{"formula": "monoclinic gallium oxide", "case": "carbon substituting for oxygen next to magnesium substituting for gallium (C_O–Mg_Ga), charge +2, spin 1/2, on the O site with 3 Ga at a mean 1.91 Å and the Ga site with 6 O at a mean 2.00 Å, about C1 symmetry, nucleus: Ga with 4 O at 1.79 to 1.95 Å, 2.59 Å from the atom with the most spin", "xc": "hybrid DFT (HSE06)", "⁶⁹Ga quadrupole coupling constant [MHz]": 39.7, "asymmetry parameter η": 0.46, "Voronoi atomic spin population ρ [electrons]": 0.017, "local s-channel spin population (PAW-sphere projection) [electrons]": 0.005, "net p-electron spin within the atom's projector augmented-wave sphere [electrons]": 0.007, "atomic d spin population ρd (PAW sphere) [electrons]": 0.005}
{"formula": "wurtzite GaN", "sg": "P63mc", "case": "Li on Ga's site next to Mn on Ga's site, charge 0, spin 1, about Cs symmetry, nucleus: Ga with 4 N at 1.92 to 2.00 Å, 3.18 Å from the atom with the most spin, mean of 2 alike", "xc": "hybrid DFT (HSE06)", "⁶⁹Ga quadrupole coupling constant [MHz]": 25.6, "asymmetry parameter η": 0.21, "Voronoi atomic spin population ρ [electrons]": 0.010, "local s-channel spin population (PAW-sphere projection) [electrons]": 0.004, "net p-electron spin within the atom's projector augmented-wave sphere [electrons]": 0.007}